DFT results

crystal & space group & system & method & remark & result \\
\hline
tetragonal Ni$_2$RhTa & P4/mmm & - & DFT (PBEsol) & - & calculated electronic band gap 0.00 eV \\
hexagonal AlAsCaO & P6$_3$mc & neutral oxygen vacancy defect ($\mathrm{Vac_{O}}$), 32-atom simulation cell, with respect to the elemental phases & DFT (PBEsol) & - & E$_f$ 5.62 eV \\
hexagonal S$_2$TaTe$_2$W & P-6m2 & - & DFT-LDA & doubtful: a reported test of magnetic order or of stability may not show what is said of it & average DOS within approximately ±0.4 eV of the Fermi level 0.636 states/eV per atom \\
(110)-oriented orthorhombic Ga$_2$HfTi$_3$ surface & Pmc2$_1$ & 9.5-Å-thick slab & HSE03 & - & average DOS within approximately ±0.2 eV of the Fermi level 0.765 states/eV per atom \\